Computed values

| Compound | System | Theory | Result |
|---|---|---|---|
| gas-phase reaction La(NiPr2)3 → La(NiPr2)2 + NiPr2 | - | PBE0-D3(BJ) | d(La-N) to the leaving ligand in the reactant 2.326 Å; total Wiberg-Mayer bond index to the leaving ligand 0.83; k$_{rel}$ (relaxed force constant) of the bond undergoing dissociation 155 N/m; Q$_{Bader}$(L), L = leaving ligand, reactant geometry -0.68 e; ΔE$_{elec}$ for dissociation into unrelaxed fragments 369 kJ/mol |
| gas-phase reaction LaCl2(NEtMe) → LaCl2 + NEtMe | - | PBE0-D3(BJ) | d(La-N) to the leaving ligand in the reactant 2.203 Å; total Wiberg-Mayer bond index to the leaving ligand 1.10; k$_{rel}$ (relaxed force constant) of the bond undergoing dissociation 222 N/m; Q$_{Bader}$(L), L = leaving ligand, reactant geometry -0.57 e; ΔE$_{elec}$ for dissociation into unrelaxed fragments 373 kJ/mol |
| gas-phase reaction La(iPr-fmd)3 → La(iPr-fmd)2 + iPr-fmd | iPr-fmd: N,N'-diisopropylformamidinato | PBE0-D3(BJ) | d(La-N) to the leaving ligand in the reactant 2.512 Å; total Wiberg-Mayer bond index to the leaving ligand 0.90; Q$_{Bader}$(L), L = leaving ligand, reactant geometry -0.73 e; ΔE$_{elec}$ for dissociation into unrelaxed fragments 494 kJ/mol |